Simulation summary

formula; system; functional; remark; C_Q(²H) [MHz]; EFG asymmetry parameter η
a-InGaZnO4 (low density, 4.75 g/cc); "H atom (neighbours In at 1.79 Å (which has 5 O); nearest O at 2.59 and 2.78 Å) at interstitial H (charge -1; as H on metal; nearest metals In at 1.8 Å, Ga at 2.8 Å, In at 3.1 Å, In at 3.1 Å and Zn at 3.2 Å)"; LAK on r²SCAN geometries; "such values missed their lab check, which had only other elements; a learned potential made the glass; usually not the lowest form at this charge"; 0.048; 0.08